DFT results

Within r²SCAN, LaPtGa (Pnma) is found to have a Ga a-axis RMS displacement at 298 K of 0.110 angstrom, a square root of the b-axis mean-square displacement of Ga at 298 K of 0.095 angstrom and a Ga c-axis RMS displacement at 298 K of 0.094 angstrom.
Within r2SCAN+rVV10, monoclinic BaLaTe4 (C2/m) is found to have a Ba a-axis RMS displacement at 298 K of 0.115 angstrom, a square root of the b-axis mean-square displacement of Ba at 298 K of 0.108 angstrom, a Ba c-axis RMS displacement at 298 K of 0.124 angstrom, a La a-axis RMS displacement at 298 K of 0.111 angstrom, a square root of the b-axis mean-square displacement of La at 298 K of 0.092 angstrom and a La c-axis RMS displacement at 298 K of 0.117 angstrom.
trigonal PtP2O6F2 (P-3) was studied in r2SCAN+rVV10, where its F c-axis RMS displacement at 298 K equals 0.093 angstrom and its root mean square atomic displacement (F, ⊥ c, 298 K) equals 0.125 angstrom.
monoclinic MnOF (C2/m) was studied in r2SCAN+U, where its F a-axis RMS displacement at 298 K equals 0.089 angstrom, its square root of the b-axis mean-square displacement of F at 298 K equals 0.110 angstrom and its F c-axis RMS displacement at 298 K equals 0.088 angstrom.
CuZn2GaTe4 (I-42m) was studied in r2SCAN+rVV10, where its Cu c-axis RMS displacement at 298 K equals 0.126 angstrom, its root mean square atomic displacement (Cu, ⊥ c, 298 K) equals 0.125 angstrom, its Zn c-axis RMS displacement at 298 K equals 0.119 angstrom, its root mean square atomic displacement (Zn, ⊥ c, 298 K) equals 0.121 angstrom, its Ga c-axis RMS displacement at 298 K equals 0.106 angstrom and its root mean square atomic displacement (Ga, ⊥ c, 298 K) equals 0.108 angstrom.
monoclinic Sr2BiRuO6 (P21/c) was studied in r²SCAN, where its Ru a-axis RMS displacement at 298 K equals 0.060 angstrom, its square root of the b-axis mean-square displacement of Ru at 298 K equals 0.058 angstrom, its Ru c-axis RMS displacement at 298 K equals 0.061 angstrom, its O a-axis RMS displacement at 298 K equals 0.103 angstrom, its square root of the b-axis mean-square displacement of O at 298 K equals 0.104 angstrom and its O c-axis RMS displacement at 298 K equals 0.107 angstrom.
monoclinic Sr2PrSbO6 (P21/c) was studied in r²SCAN, where its Sb a-axis RMS displacement at 298 K equals 0.056 angstrom, its square root of the b-axis mean-square displacement of Sb at 298 K equals 0.055 angstrom, its Sb c-axis RMS displacement at 298 K equals 0.055 angstrom, its O a-axis RMS displacement at 298 K equals 0.094 angstrom, its square root of the b-axis mean-square displacement of O at 298 K equals 0.095 angstrom and its O c-axis RMS displacement at 298 K equals 0.096 angstrom.
CdSb-type ZnSb was studied in r²SCAN, where its Zn a-axis RMS displacement at 298 K equals 0.132 angstrom, its square root of the b-axis mean-square displacement of Zn at 298 K equals 0.118 angstrom, its Zn c-axis RMS displacement at 298 K equals 0.121 angstrom, its Sb a-axis RMS displacement at 298 K equals 0.094 angstrom, its square root of the b-axis mean-square displacement of Sb at 298 K equals 0.099 angstrom and its Sb c-axis RMS displacement at 298 K equals 0.102 angstrom.